Calculated properties

beryllium cadmium tin phosphide (BeCdSn2P4) (I-4) | r²SCANh | calculated least direct gap: 1.71 eV | calculated band gap with spin-orbit coupling: 1.65 eV | density: 4.47 g/cm³ | energy above competing phases: 29 meV/atom
calcium zirconium oxide (Ca6ZrO8) (Fm-3m) | hybrid DFT (HSE06) | calculated least direct gap: 5.78 eV | calculated band gap with spin-orbit coupling: 5.75 eV | density: 3.51 g/cm³ | energy above competing phases: 6 meV/atom
aluminium arsenite (R-3) | hybrid DFT (HSE06) | calculated least direct gap: 5.69 eV
SrSn4O9 (P321) | hybrid DFT (HSE06) | calculated least direct gap: 3.59 eV | calculated band gap with spin-orbit coupling: 3.57 eV | density: 5.39 g/cm³ | energy above competing phases: 165 meV/atom
Mg2ZrO4 (C2/m) | hybrid DFT (HSE06) | calculated least direct gap: 5.57 eV
NaBeAs (P63/mmc) | hybrid DFT (HSE06) | calculated least direct gap: 2.17 eV | calculated band gap with spin-orbit coupling: 1.89 eV
rubidium thallium niobium oxide (RbTl2NbO4) (Imm2) | hybrid DFT (HSE06) | calculated least direct gap: 3.86 eV | calculated band gap with spin-orbit coupling: 3.75 eV
Ag2SnTe2S (Cmc21) | hybrid DFT (HSE06) | calculated least direct gap: 0.66 eV